We ran PBEsol on Zr3Pt2 (space group P-3m1) (remark: without LO-TO splitting) and found that its top optical phonon is 176 cm-1.
When dihafnium silicide (Hf2Si) (space group I4/mcm) (+1% axial strain in the [110] direction) is calculated with HSE06, the calculated band gap is 0.00 eV.
When ordered Ti2In0.5Al0.5 (space group P-6m2) is calculated with MACE-MPA-0 (machine-learned potential), the energy of formation is -0.21 eV/atom.
We ran PBEsol on V3Mo2 (space group R-3m) and found that its lowest optical phonon at the zone centre (negative if imaginary) is 207.7 cm⁻¹.
We ran mBJ on AgHg2AlSe4 (space group I-42m) (remark: doubtful) and found that its hole mass (harmonic mean over directions) is 0.531 m_e.
When CaSiTeO6 (space group P312) is calculated with optPBE-vdW, the bulk modulus is 119 GPa.
We ran PET-MAD-S 1.6 (machine-learned potential) on Pd3Bi (space group Pmmn) (same cell size and shape as Pd3Sn) and found that its lowest optical phonon at the zone centre (negative if imaginary) is 59.83 cm⁻¹.
When perovskite-type rubidium tantalate is calculated with LDA, the calculated smallest direct gap is 2.488 eV.